Relaxed structures from a DFT study of the gas-phase oxidative addition IrCp(CO) + GeH4 → IrH(GeH3)Cp(CO)

They can include metastable forms and fragments. Learned potentials proposed many of the starting structures.

A free molecule (6 C, 1 Ge, 9 H, 1 Ir and 1 O atoms, singlet), relaxed in ωB97X-D3(BJ):
18
pbc="F F F"
Ir 0.041 0.07 -0.613
C -0.846 1.361 1.053
H -1.903 1.607 1.141
C 0.15 2.137 0.361
H -0.026 3.07 -0.173
C 1.402 1.485 0.509
H 2.354 1.824 0.104
C 1.192 0.285 1.272
H 1.958 -0.423 1.582
C -0.201 0.232 1.625
H -0.678 -0.545 2.221
C -1.013 0.151 -2.129
O -1.66 0.192 -3.077
Ge -0.402 -2.31 -0.593
H 0.703 -3.062 0.185
H -1.735 -2.638 0.123
H -0.486 -2.947 -1.995
H 1.151 -0.487 -1.597
